First-principles data

K2AgP (space group Cmcm), at 300 K; r2SCAN+rVV10; lattice thermal conductivity (κl) along [100]: 1.8 W/(m·K); lattice thermal conductivity κl in the b direction: 1.7 W/(m·K); lattice thermal conductivity along the c axis: 2.3 W/(m·K)